{"formula": "InGaZnO4 (amorphous, low density, 5.24 g/cm³)", "case": "O atom (bonded to 1 In, 1 Ga and 1 Zn at 1.85 to 2.11 Å), pristine structure from quench run 5", "xc": "HSE06 on r2SCAN geometries", "remark": "such values missed their lab check; a learned potential made the glass", "oxygen-17 quadrupolar coupling C_Q [MHz]": 5.77}